crystal & symmetry & method & complexity factor with 10²⁰ holes per cm³ at 600 K \\
\hline
hexagonal WSi & P-6m2 & Boltzmann transport at a constant relaxation time (r2SCAN's bands fitted to HSE06's, with spin-orbit coupling) & 6.3 \\